Simulation summary

ScPdH (P4/nmm) | PBEsol | ΔH<sub>f</sub> -0.75 eV atom⁻¹
BeBF<sub>5</sub> (Cc) | r2SCAN+rVV10 | ΔH<sub>f</sub> -3.23 eV atom⁻¹
Ac<sub>2</sub>NaCsO<sub>4</sub> (R3m) | r2SCAN | ΔH<sub>f</sub> -2.72 eV atom⁻¹
CuBeAlTe3 (I-42d) | r2SCAN | ΔH<sub>f</sub> -0.42 eV atom⁻¹
HgCs<sub>4</sub>TeF<sub>4</sub> (P3m1) | rev-vdW-DF2 | ΔH<sub>f</sub> -2.21 eV atom⁻¹
SnSrNa<sub>5</sub>Sb (R3m) | r2SCAN | ΔH<sub>f</sub> -0.46 eV atom⁻¹
RhSCl (F-43m) | r2SCAN | ΔH<sub>f</sub> -0.75 eV atom⁻¹
CdTlAsTe<sub>3</sub> (Pc) | r2SCAN | ΔH<sub>f</sub> -0.23 eV atom⁻¹
Au3NbTe4 (P-43m) | r2SCAN | ΔH<sub>f</sub> -0.30 eV atom⁻¹
Pb<sub>2</sub>P<sub>2</sub>S<sub>6</sub> (P2<sub>1</sub>/c) | r2SCAN+rVV10 | ΔH<sub>f</sub> -0.55 eV atom⁻¹
GaSrLiN<sub>2</sub> (P2<sub>1</sub>/c) | r2SCAN+rVV10 | ΔH<sub>f</sub> -0.80 eV atom⁻¹
Sr2MnZnSb2F2 (P-4m2) | r2SCAN | ΔH<sub>f</sub> -2.02 eV atom⁻¹
Na4BaSbP (R3m) | r2SCAN | ΔH<sub>f</sub> -0.70 eV atom⁻¹
AgAcSb<sub>2</sub> (Imm2) | r2SCAN+rVV10 | ΔH<sub>f</sub> -0.83 eV atom⁻¹
BaSrHfGeO6 (F-43m) | HSE06 | ΔH<sub>f</sub> -2.86 eV atom⁻¹
BN (P6<sub>3</sub>mc) | optB86b-vdW | ΔH<sub>f</sub> -1.35 eV atom⁻¹ [observed: BN (phase not stated): formation enthalpy = -252 kJ/mol (298 K)]